Crystal  Symmetry  Case  Functional  Remark  Result
AlY4S6  C2  -  LAK  doubtful: it includes the strain energy of another functional's geometry  ΔE_f -1.95 eV atom⁻¹
PdGdSb2  P4/nmm  -  HSE06 hybrid DFT  -  magnetic moment per atom 1.78 Bohr magnetons per atom
AgAuPdSn  P3m1  -  r2SCAN meta-GGA  -  ΔE_f -0.04 eV atom⁻¹
LaRb2CsF6  C2/m  (010) facet, slab thickness = 10.5 Å  vdW-DF3-opt1  -  electron affinity χ 2.32 eV
InKBr3  P-3  Ga-for-In substitution (site 2 of 2), on 1 of 8 sublattice sites  r2SCAN meta-GGA  -  ΔE_sub 0.22 eV
Cu4Ni4Pt  I4/mmm  (100) facet, slab thickness = 7.6 Å  HSE03  doubtful  workfunction 4.22 eV
Zr2TiSn2Se10  P3m1  neutral Sn-on-Zr antisite (site 1 of 2), 45-atom cell, from the pure elements  BEEF-vdW  doubtful: it includes the strain energy of another functional's geometry  formation energy E_f 3.65 eV
NiRu4  Immm  (010) facet, slab thickness = 3.7 Å  DFT-LDA  doubtful: it includes the strain energy of another functional's geometry  E_surf 3.54 J m⁻²
GaAuSe2  Pna21  -  GGA-PBEsol  -  conduction-band effective mass 0.24 m_e
SrSO2  Aea2  -  SevenNet-0 (machine-learned potential)  -  highest phonon frequency at q = 0 for the cell used in the calculation 704.1 1/cm
ordered Cd0.25Zn0.75Se  P-4m2  P-for-Se substitution (next to 4 Zn), on 1 of 16 sublattice sites  PET-OMat-S (machine-learned potential)  -  ΔE_sub 1.40 eV
ordered Ta1.5Nb0.5VC3  P4mm  neutral vacant C site (next to 1 Nb and 5 Ta), 48-atom supercell, elemental reference states  r2SCAN meta-GGA  -  formation energy E_f 0.66 eV